formula  case  theory  remark  result
CH adsorbed on Rh(111) precovered with 4.0 N per nm²  1.01 nm² cell  optB88-vdW//rev-vdW-DF2  the same calculation in rev-vdW-DF2 missed its lab check on clean surfaces  formation energy (against CH4(g) and H2(g)) 0.95 eV; change in adsorption energy from the clean surface (positive if weaker) 0.29 eV
InGaZnO₄ in the amorphous phase  Zn atom (bonded to 4 O; 2.26 Å from the defect) at interstitial H (charge -1; as a hydroxyl; nearest metals Zn at 2.2 Å, Zn at 2.3 Å, Ga at 2.4 Å, In at 2.7 Å and In at 3.0 Å)  DFT (r2SCAN)  not checked against measurements; a learned potential made the glass; it may ionize in a larger cell; metals trap two of the electrons, and in HSE06 such forms are almost never as stable as charge +1; includes a lasting rearrangement of the glass; without the cell's charged background, about 0.2 eV higher per unit of positive charge; with the core hole its sign may differ  initial-state Zn 1s binding-energy shift (relative to its element's mean in the defect-free film) -0.28 eV; initial-state Zn 1s binding-energy shift (relative to the same atom without the defect) -0.30 eV
B3-type GaN with cation-site occupancies of 25% Mg and 12.5% Nb  zero stress, one Ga₃₀Mg₁₂Nb₆N₄₈ special quasirandom structure (SQS)  DFT (r2SCAN)  not checked against measurements  lattice constant a 4.596 Å
diffusion of the pair of substitutional Al and a vacancy on Ti sites along the Σ13 (510)[001] symmetric tilt grain boundary in rock-salt TiN  -  DFT (r2SCAN)  not checked against measurements  migration barrier (along [001]) 3.43 eV; migration barrier (along [1-50]) 3.73 eV; migration barrier in the easiest direction minus the bulk's -0.39 eV; migration barrier in the easiest direction minus the bulk's, plus the segregation energy -0.98 eV
amorphous SiO2 of ordinary density, built by bond switching  one CO molecule, at one cell's bottleneck, in a ring of 8 Si and 8 O atoms, centred 2.01 Å from the nearest atom of the undisturbed glass, closest contact C to O 2.48 Å  r2SCAN on r2SCAN+rVV10 geometries  not checked against measurements; the glass is a bond-switching model  barrier to permeation (highest point of the easiest path through the glass, relative to the free gas) 1.16 eV; barrier to diffusion (highest point of the easiest path through the glass, relative to the lowest site) 1.24 eV
a free-standing (011) film of 8 cation layers cut from polar orthorhombic (Pca21) HfO2  polar axis c, with 2 H2O taken up on each face per 37 Å² cell  r2SCAN+rVV10  not checked against measurements  mean bond length in cation layer 7 (counted from the polarization's positive face) 2.120 Å; mean bond length in cation layer 8 (counted from the polarization's positive face) 2.117 Å
the reactant complex of the gas-phase reaction Mo(MeCp)(CO)2(NO) + Si(OH)(NH2)3 → Mo(OSi(NH2)3)(CO)2(NO) + MeCpH  singlet; second reactant: a molecular model of a silanol on nitride; surface modeled: silicon nitride; MeCpH: 1-methylcyclopentadiene  r2SCAN-D4//ωB97X-D3(BJ)  not checked against measurements  enthalpy at 298 K relative to the separated reactants -26.8 kJ/mol
reaction Ni(acac)2* → Ni(CH3C(O)CC(CH3)O)(acac)* + H* on Al/Ni-terminated NiAl(110) precovered with 1.8 acac per nm²  1.64 nm² cell, acac: acetylacetonate  RPBE//rev-vdW-DF2  -  energy of the transition state relative to the gas-phase reactant 2.84 eV